Simulation summary

According to r2SCAN with HSE06 band edges, Cl_O in Ca2PdO4 in Pbam (4g site at fractional coordinates 0.21, 0.05, 0, in equilibrium with the competing phases the host would decompose into) (remark: further charges may be stable) has a defect formation energy of the +1 charge state for E_F at the valence band edge of 0.52 eV.
At the r2SCAN level, gold-197 Mössbauer spectra of GdAu3Al7 in R-3c shows a QS(Au) of -0.72 mm/s and a principal EFG component V_zz at the Au site of -6.14 ×10²¹ V/m².
At the r2SCAN+SOC level, NiPdPtCu in I-4m2 shows a Pd orbital moment for magnetization along the c axis of -0.009 μB, an orbital moment μ_L of Ni for spins parallel to the a axis of 0.041 μB and an orbital moment μ_L of Pd for spins parallel to the a axis of 0.006 μB.
At the r2SCAN level, the 197Au Mössbauer spectrum of YAuSb in P63/mmc shows a QS(Au) of -0.77 mm/s, a principal EFG component V_zz at the Au site of -7.25 ×10²¹ V/m² and an EFG asymmetry parameter η at the Au site of 0.00.